{"formula": "a-InGaZnO (In:Ga:Zn = 5:1:6)", "case": "O atom (bonded to 3 In and 1 Ga; 3.59 Å from the defect) at an O vacancy (charge +2; the missing O was bonded to 1 In, 1 Ga and 2 Zn; nearest metals Zn at 2.0 Å, Ga at 2.1 Å, In at 2.3 Å, Zn at 2.8 Å and Zn at 3.0 Å)", "xc": "r2SCAN meta-GGA", "remark": "not checked against measurements; a learned potential made the glass; without the cell's charged background, about 0.2 eV higher per unit of positive charge; with the core hole its sign may differ", "initial-state O 1s binding-energy shift (relative to its element's mean in the defect-free film) [eV]": 0.30, "initial-state O 1s binding-energy shift (relative to the same atom without the defect) [eV]": 0.21}
{"formula": "a-InGaZnO4 obtained at a quenching rate of 270 K ps⁻¹", "case": "O atom (neighbours Zn at 1.91 Å (which has 4 O), Zn at 1.92 Å (5 O), In at 2.03 Å (5 O)), sample 3, generated by quenching, no defect introduced", "xc": "r2SCAN meta-GGA", "remark": "not checked against measurements; a learned potential made the glass", "initial-state O 1s binding-energy shift (relative to its element's mean in the defect-free film) [eV]": -0.79}
{"formula": "a-InGaZnO (In:Ga:Zn = 2:1:2)", "case": "O atom (bonded to 1 In, 1 Ga and 2 Zn; 2.50 Å from the defect) at interstitial H (charge -1; as H on metal; nearest metals Zn at 1.8 Å, In at 1.8 Å, Zn at 3.0 Å, Ga at 3.0 Å and In at 3.0 Å)", "xc": "r2SCAN meta-GGA", "remark": "not checked against measurements; a learned potential made the glass; usually not the lowest form at this charge; includes a lasting rearrangement of the glass; without the cell's charged background, about 0.2 eV higher per unit of positive charge; with the core hole its sign may differ", "initial-state O 1s binding-energy shift (relative to its element's mean in the defect-free film) [eV]": 0.14, "initial-state O 1s binding-energy shift (relative to the same atom without the defect) [eV]": -0.10}
{"formula": "amorphous In-Zn oxide (In:Zn = 1:1)", "case": "O atom (bonded to 4 Zn; 2.44 Å from the defect) at interstitial H (charge -1; as a hydroxyl; nearest metals Zn at 2.4 Å, Zn at 2.6 Å, Zn at 2.7 Å, Zn at 2.7 Å and Zn at 2.9 Å)", "xc": "r2SCAN meta-GGA", "remark": "not checked against measurements; a learned potential made the glass; it may ionize in a larger cell; metals trap two of the electrons, and in HSE06 such forms are almost never as stable as charge +1; includes a lasting rearrangement of the glass; without the cell's charged background, about 0.2 eV higher per unit of positive charge; with the core hole its sign may differ", "initial-state O 1s binding-energy shift (relative to its element's mean in the defect-free film) [eV]": 0.25, "initial-state O 1s binding-energy shift (relative to the same atom without the defect) [eV]": -0.14}